Simulation summary

1. ZnCd2Se3 in Imm2, #44: HSE06 with spin-orbit coupling where it matters, averaged at 300 K, over all directions average hole effective mass (HSE06) 0.66 m_e
2. CdBaPF in P4/nmm, #129: HSE06 with spin-orbit coupling where it matters, averaged at 300 K, over all directions average hole effective mass (HSE06) 0.76 m_e
3. HgAl2Te4 in I-4: HSE06 with spin-orbit coupling where it matters, averaged at 300 K, over all directions average hole effective mass (HSE06) 0.48 m_e
4. Ag2BeSnS4 in I-4: HSE06 with spin-orbit coupling where it matters, averaged at 300 K, over all directions average hole effective mass (HSE06) 1.21 m_e
5. HfCa4N4 in P-1, #2: HSE06 with spin-orbit coupling where it matters, averaged at 300 K, over all directions average hole effective mass (HSE06) 2.56 m_e
6. CdAl4As4Se in R3m: HSE06 with spin-orbit coupling where it matters, averaged at 300 K, over all directions average hole effective mass (HSE06) 0.66 m_e
7. HgAg2SiSeS3 in Cm, #8: HSE06 with spin-orbit coupling where it matters, averaged at 300 K, over all directions average hole effective mass (HSE06) 1.01 m_e
8. ZnCd2MgSe4 in I-4, #82: HSE06 with spin-orbit coupling where it matters, averaged at 300 K, over all directions average hole effective mass (HSE06) 0.84 m_e
9. SnHgAg2SeS3 in Cm, #8: HSE06 with spin-orbit coupling where it matters, averaged at 300 K, over all directions average hole effective mass (HSE06) 0.63 m_e
10. BaAs2 in Pc: HSE06 with spin-orbit coupling where it matters, averaged at 300 K, over all directions average hole effective mass (HSE06) 1.55 m_e
11. Cd2MgS3 in Cmc2_1, #36: HSE06 with spin-orbit coupling where it matters, averaged at 300 K, over all directions average hole effective mass (HSE06) 1.52 m_e
12. CuLaBaSe3 in Pnma, #62: HSE06 with spin-orbit coupling where it matters, averaged at 300 K, over all directions average hole effective mass (HSE06) 1.08 m_e